DFT results

Crystal  Space group  System  Method  Remark  on-site magnetic moment of B in the -1 charge state, integrated over the PAW sphere [Bohr magnetons]  on-site magnetic moment of B in the -2 charge state, integrated over the PAW sphere [Bohr magnetons]
tetragonal ordered Mg0.5Zn0.5Se  P-4m2, No. 115  substitutional B on the Se site, ordered alloy  r²SCAN+rVV10  the spin is unsure; this charge state isn't settled  0.55  0.29